Within r²SCAN+rVV10, a single In adatom on TiN(111), with a full layer of NH in the places of the next N (remark: an idealized termination) is found to have a nearest N neighbor distance at the minimum-energy binding site of 2.38 Å, a had at the global-minimum site (zero at the clean surface's outermost atom) of 0.71 Å, a Bader partial charge at the energetically preferred site of 0.64 e and an adatom local spin magnetic moment, magnitude, by Hirshfeld analysis at the energetically most favorable site of 0.00 μB. Within r²SCAN, a single added water, H₂O or 2OH, in amorphous In–Ga–O (In:Ga = 1:5 at.) (at a site beside a void where it rests at charge 0 as two hydroxyls, with O bonded to Ga at 1.92 Å, In at 2.15 Å, and O bonded to Ga at 1.95 Å, In at 2.18 Å, Fermi level at the conduction band minimum, against water vapour) (remark: a learned potential made the glass; not checked against measurements, and a related check on crystals missed; without dispersion; one site in one model; includes a lasting rearrangement of the glass) is found to have a defect formation energy, q = 0 of -1.00 eV. Within r²SCAN ΔSCF on r²SCAN+rVV10 geometries, a surface Hf atom (bonded to 3 O and 3 F, and to S of the adsorbate; 2.7 Å below the adsorbate-free surface's top heavy atom) beside intact adsorbed H2S on amorphous HfO2 with 6.7 F atoms/nm² (adsorbed at an areal density of 0.84/nm²) (remark: its lab check passed, but had no case like this; one small patch, and a learned potential made the glass; the surface is metastable, as it has a lower form; its calibration, in a metal, may not carry over; less sure for a transition metal in a compound) is found to have a Hf 4f7/2 core-level binding energy (CLBE, from the surface's pre-adsorption vacuum level, aligned to one measured peak) of 22.57 eV. F on O's site next to N on O's site in ZrSiO4 (space group I41/amd) (charge +1, spin 1/2, about Cs symmetry, nucleus: Zr with 6 O at 2.07 to 2.25 Å, 1 N at 2.22 Å and 1 F at 2.61 Å, 2.22 Å from the atom with the most spin) was studied in HSE (remark: the isotropic part is numerically unsure by about 3 MHz; the isotropic part lacks core polarization), where its a_iso(⁹¹Zr) equals 14.4 MHz. Within HSE, H_i defect in amorphous In-Sn-Zn oxide, cation ratio In:Sn:Zn = 4:1:1 (N = 150 atoms, sample 5, EF − E_CBM = 0, with respect to ½H2) (remark: a learned potential made the glass; not checked against measurements; includes a lasting rearrangement of the glass) is found to have a formation energy E_f at the most favorable site for OH with two neighboring trapped electrons at charge -1 of 0.19 eV. the gas-phase silylation W((CH3)3CN)2(N(CH3)2)2 + Si2H6 → W((CH3)3CN)2(N(CH3)2)(SiH3) + SiH3N(CH3)2 was studied in PBE0-D3(BJ)//ωB97X-D3(BJ) (remark: not checked against measurements), where its ΔH_rxn at 298 K equals -0.6 kJ mol⁻¹. An O atom (bonded to 3 In and 1 Zn; 3.64 Å from the defect) at interstitial H (charge -1; as a hydroxyl; nearest metals Zn at 2.3 Å, In at 2.5 Å, Zn at 2.5 Å, Zn at 2.7 Å and In at 3.0 Å) in amorphous In-Zn-O with In:Zn = 1:1 was studied in r²SCAN (remark: not checked against measurements; a learned potential made the glass; it may ionize in a larger cell; metals trap two of the electrons, and in HSE06 such forms are almost never as stable as charge +1; includes a lasting rearrangement of the glass; without the cell's charged background, about 0.2 eV higher per unit of positive charge; with the core hole its sign may differ), where its initial-state O 1s core-level binding energy shift relative to the O average in the defect-free film equals 0.25 eV and its initial-state contribution to the O 1s binding energy shift, referenced to the same atom with no defect present equals -0.22 eV. Fe on Ga's site next to a vacancy of N in wurtzite GaN (space group P63mc) (net spin 4 μB at charge 0 and 3 μB at charge -1) was studied in HISS (remark: such values missed their lab check), where its vertical defect-to-conduction-band transition energy, initial charge -1 equals 1.78 eV and its vertical emission energy for radiative capture of a hole by the defect in charge state -1 equals 2.28 eV. Within PBEsol ΔSCF on HSE06 geometries, a Si atom (bonded to 1 H at 1.48 Å, 2 O at 1.64 to 1.65 Å and 1 Si at 2.31 Å; bonded to the added H; 0.2 Å into the Si0.5Ge0.5 from the interface) at interstitial H (charge 0; spin moment 1 μB; 0.6 Å into the amorphous SiO2 from the interface) in a stack of SiO2/strained-Si0.5Ge0.5(001) (in-plane lattice constant of Si) (remark: atoms' shifts narrowly missed their lab check; one small model of the interface; the alloy is an ordered stand-in; the mean of any spin-split line; includes a wider rearrangement of the stack; the frozen core made Si's shifts 12% too large in test molecules) is found to have a Si 2p BE shift vs. the same atom without the defect of -0.25 eV. Within PBE0-D3(BJ)/SMD//B3LYP-D4, the scission by aqueous HF2⁻ of the Nb–N bond in a NbO(OH)2-NHNbO(OH)2 cluster modeling the oxidized surface of niobium nitride (3 added explicit waters, c(etchant) = 1 mol/L, via initial addition of the new group to the metal) (remark: this method missed its lab check; the change with temperature is unreliable; the vibrations don't confirm a saddle; the metal has fewer neighbors than in many solids, so may react far more easily than its film; the metal may hold too few waters; ωB97M-V's barriers on metals are below measured ones; forms with a further bridge, which can be much lower, were left out) is found to have a log10 of the per-bond transition state theory rate in s⁻¹ at 80 °C in 1 M etchant of 8.7. Oxygen-site silicon (Si(O)) in rhombohedral LAO (chemical potentials referenced to the elemental phases) was studied in HSE (remark: not converged with the cell's size; not checked against measurements), where its defect formation energy at the valence band maximum (q = -2) equals 20.71 eV. Within r²SCAN, Ga on As's site next to Si on As's site in zinc-blende GaAs (space group F-43m) (in its lowest form at each charge) (remark: the spin is unsure) is found to have a lowest principal elastic dipole moment at charge 0 (positive sign: defect expands the lattice) of -4.9 eV, an intermediate eigenvalue of the elastic dipole tensor in charge state 0 (positive for lattice expansion) of 2.0 eV and a largest eigenvalue of the defect force-dipole tensor at charge 0 (positive when the defect expands the lattice) of 7.4 eV. Within HISS + transition-state theory with r²SCAN prefactors, oxygen vacancy in amorphous In–Ga–O (In:Ga = 1:1) (180-atom cell, configuration 1) (remark: a learned potential made the glass; not checked against measurements) is found to have a base-10 logarithm of the defect diffusivity in cm²/s at 100 °C, Fermi energy at the conduction band edge, with trapping at charge 0 of -24.7 and a base-10 logarithm of the defect diffusivity in cm²/s at 200 °C, Fermi energy at the conduction band edge, with trapping at charge 0 of -20.1. The lanthanum–yttrium complex (La(Hf)–Y(Hf)) in hafnon (hafnium orthosilicate) (ground-state configuration in each charge state) was studied in HSE (remark: the supercell may bias an open shell's anisotropy; not checked against measurements), where its formation energy change ΔE_form of the defect in charge state 0 for a -1.5% hydrostatic change in cell volume equals 590 meV, its formation energy change ΔE_form of the defect in charge state 0 for a +1.5% hydrostatic change in cell volume equals -587 meV, its E_form(ε_biax = -2%) − E_form(ε_biax = 0), (001) plane, q = 0 equals 905 meV, its E_form(ε_biax = +2%) − E_form(ε_biax = 0), (001) plane, q = 0 equals -863 meV, its formation enthalpy change of the defect in charge state 0 with uniaxial loading along [100] to -1% strain, preferred orientation equals 210 meV and its formation enthalpy change of the defect in charge state 0 with uniaxial loading along [100] to +1% strain, preferred orientation equals -221 meV. The reaction Al* + 3 F* + CH3SH(g) → Al vacancy + AlF2(SCH3)(g) + HF(g) at a top Al atom (originally bonded to 3 F and 3 O) on fluorinated α-Al2O3 (0001) surface with an F coverage of 10.2 nm⁻² (reconstructed surface, 1.37 nm² cell) was studied in ωB97M-V//r²SCAN+rVV10 (remark: r2SCAN+rVV10 missed its lab check on which materials etch; the surface has many rebuilt forms, and lower ones may exist), where its energy change of the overall reaction per etched atom equals 5.38 eV. The lanthanum–tantalum complex (La(Zr)–Ta(Zr)) in m-zirconium dioxide (charge -1, spin 1/2, about C1 symmetry, nucleus: Zr with 7 O at 2.05 to 2.27 Å, 3.41 Å from the atom with the most spin) was studied in HSE (remark: hardly checked against measurements for such a metal; the isotropic part is numerically unsure by about 3 MHz; the isotropic part lacks core polarization), where its a_iso(⁹¹Zr) equals -12.7 MHz. The etch step SOCl2(g) → Cl (on 2 Ga) + SOCl (on 1 Ga and 1 O) (SOCl2 breaking its S-Cl bond) on bare β-Ga2O3(010) slab (1.37 nm² surface cell) was studied in HSE06-D3(BJ)//r²SCAN+rVV10 (remark: the surface is metastable, as it has a lower form), where its computed E_gap (thin slab, incl. surface states, before reaction) equals 3.06 eV, its E_HOMO (slab, before reaction, vs. vacuum) equals -7.21 eV, its lowest unoccupied level of the slab relative to the vacuum level before reaction equals -4.16 eV, its computed electronic band gap of the thin slab in the transition structure, with surface states included equals 1.86 eV and its computed thin-slab band gap including surface states with the products adsorbed equals 3.11 eV. Within r²SCAN+rVV10, the band of the symmetric Si-C stretch of CH3 bonded to Si (one mode per cell) at the reacting site after the step SiMe3(NMe2) → SiMe3* + NMe2* on clean β-Si3N4(0001) slab (cell area 1.5 nm²) (remark: not checked against measurements; the product may have lower forms) is found to have an IR intensity per cell with the field normal to the surface of 1.1 km/mol. A Cl atom (bonded to Hf; one of 2 alike) of intact adsorbed HfCl4 on bare Si0.5Ge0.5(100) slab with surface dimers buckled in a p(2 × 2) pattern (adsorbed at an areal density of 0.82/nm²) was studied in r²SCAN ΔSCF on r²SCAN+rVV10 geometries (remark: not checked against measurements; one random arrangement of the alloy; less sure, as electrons probably drifted into a level that the hole pulls down), where its ΔBE(Cl 2p3/2) vs. Cl bonded to Hf in HfCl4(g) equals -2.37 eV and its final-state relaxation contribution to the Cl 2p3/2 chemical shift from chlorine bonded to hafnium in the free HfCl4 molecule equals -1.91 eV. Within r²SCAN+rVV10, a free-standing (100) film of 6 cation layers cut from polar orthorhombic (Pca21) Hf0.5Zr0.5O2 (polar axis c, Hf and Zr in alternate planes, with 1 × (O replaced by NH) on each face per 26 Å² cell) (remark: not checked against measurements; the bare film is only metastable; sensitive to the arrangement of H) is found to have a change in ionization potential relative to the bare film (from the bulk VBM, averaged over both surfaces) of -1.05 eV. An O atom (neighbours Ga at 1.90 Å (which has 4 O), Zn at 1.99 Å (5 O), Ga at 2.00 Å (3 O); 2.53 Å from the defect) at an O vacancy (charge 0; the missing O was bonded to 3 Ga; nearest metals Ga at 2.2 Å, Ga at 2.3 Å, Ga at 2.3 Å, Zn at 2.8 Å and Ga at 3.1 Å) in In-Ga-Zn oxide (amorphous, 1:4:1 metal atomic ratio) (1 eV smearing, energy calibration from the experimental ZnO peak position) was studied in r²SCAN with half a core hole (remark: such values missed their lab check; a learned potential made the glass; includes a lasting rearrangement of the glass), where its O K-edge onset energy (σ = 0.25 Mb) equals 531.63 eV, its center of gravity of the O K-edge absorption from 528 to 548 eV equals 538.60 eV, its energy position of peak 1 of 2 in the O K-edge X-ray absorption near-edge structure equals 533.6 eV and its O K-edge photoabsorption peak location (no. 2 of 2) equals 538.8 eV. Within optB88-vdW//rev-vdW-DF2, the reaction HCO* → CH* + O* on Ni-terminated δ-Ni2Si(100) (axes b < a < c) precovered with 15.3 Si per nm² (1.05 nm² cell) (remark: not checked against measurements) is found to have a reaction energy for separately adsorbed reactants and products of -1.99 eV. The etch step (*O)2SiCl2 + HCl(g) + H2O(g) → (*O)SiCl3 + *OH + H2O(g) (HCl breaking the Si-O back bond, with H2O as the proton's relay; once the site has reacted with 1 HCl) on α-cristobalite SiO2(101) with 4.9 Cl per nm² (1.63 nm² cell) was studied in transition-state theory on HSE06-D3(BJ)//r²SCAN+rVV10 with a CCSD(T) cluster correction (remark: r2SCAN+rVV10 missed its lab check on barriers), where its log10 of the rate constant in s⁻¹ for reaction from the adsorbed state at 25 °C equals -21.7, its log10 of the rate constant in s⁻¹ for reaction from the adsorbed state at 250 °C equals -8.3 and its log10 of the rate constant in s⁻¹ for reaction from the adsorbed state at 600 °C equals -1.3. Ge diffusion along the Σ11 symmetric tilt grain boundary of fcc Rh with boundary plane (113) and tilt axis [1-10] was studied in r²SCAN (remark: this method missed its lab check), where its Q along [1-10] (formation + migration) equals 2.40 eV, its Q along [33-2] (formation + migration) equals 2.89 eV, its activation energy difference relative to bulk diffusion, along the easiest direction equals -0.68 eV and its activation energy in the easiest direction minus the bulk value, plus the segregation energy equals -0.98 eV.